Calculated properties

Crystal; Space group; Method; Result
PdPt9Cu2; P4/mmm; DFT (r2SCAN); "elastic stiffness constant C11 322 GPa; elastic stiffness constant C12 218 GPa; elastic stiffness constant C13 208 GPa; elastic stiffness constant C33 322 GPa; elastic stiffness constant C44 96.6 GPa; elastic stiffness constant C66 109 GPa"
ZrFe2P2; P-3m1; DFT (r2SCAN); formation energy -0.8 eV per atom